Sr₃SiP₄ (Pnma) by r2SCAN → conduction-band effective mass 1.30 mₑ
C₉H₁₄Cl₂OTi (P2₁) by r2SCAN+rVV10 shifted to the HSE06 gap → static refractive index n(0) 1.77, electronic contribution to the dielectric constant 3.13, RI at 589 nm 1.81, long-wavelength birefringence 0.036, optical birefringence at 589 nm 0.041, Abbe no. 27
Cu₅Ag₂ (C2/m) by r2SCAN → Cu 3d electron count per atom (filled states) 9.8, mean energy of the filled copper 3d states measured from the Fermi level -2.81 eV, Ag 4d electron count per atom (filled states) 9.8, mean energy of the filled silver 4d states measured from the Fermi level -5.12 eV
LaMgPt (P2₁/m) by r2SCAN → ħω_p 2.83 eV, rms electron group velocity at E_F 3.26 ×10⁵ m/s, ρλ 21.4 ×10⁻¹⁶ Ω m², plasma frequency along the direction where it is lowest 1.97 eV, ħω_p (max) 3.69 eV, ρ_0λ along the best axis 13.1 ×10⁻¹⁶ Ω m²
AuInS2 (P2/c) by r2SCAN → Au 5d electron count per atom (filled states) 9.6, occupied Au 5d band center relative to the valence band maximum -2.87 eV, In 5s electron count per atom (filled states) 0.9, occupied In 5s band center relative to the valence band maximum -6.22 eV, In 5p electron count per atom (filled states) 1.5, S 3p electron count per atom (filled states) 4.7
PdV₂O₆ (C2/c) by r2SCAN → elastic constant C44 20.4 GPa, elastic constant C55 4.5 GPa, elastic constant C66 50.0 GPa, elastic constant C15 -14.0 GPa, elastic constant C25 -2.7 GPa, elastic constant C35 -9.3 GPa
LaScS₃ (Pnma) by r2SCAN → shear modulus 41.2 GPa, elastic modulus 105 GPa, Poisson ratio (ν) 0.28, calculated density 4.29 g cm⁻³, B 75.8 GPa, A^U 0.67
Pd₁₂Pt₅Au (C2/m) by r2SCAN → Pd spin moment magnitude (with SOC) 0.10 μB, Pt spin moment magnitude (with SOC) 0.13 μB, total spin magnetization with SOC 1.82 μB per formula unit